Task: estimate the PW91 result for NbAl2Ga (#119) (remark: doubtful: it includes the strain energy of another functional's geometry).
Answer: mixing enthalpy with respect to I4/mmm NbGa3 and I4/mmm NbAl3 -1.435 meV per atom